First-principles data

Ca2PO3N [Pnma] | HSE06 | computed Eg (direct) 5.48 eV